{"formula": "wurtzite GaAs", "xc": "derived from the RPA on a second structure type (on r2SCAN's orbitals)", "abs(E_RPA − E_RPA(rock salt)) [meV per atom]": 392}
{"formula": "wurtzite GaP", "xc": "derived from the RPA on a second structure type (on r2SCAN's orbitals)", "abs(E_RPA − E_RPA(rock salt)) [meV per atom]": 484}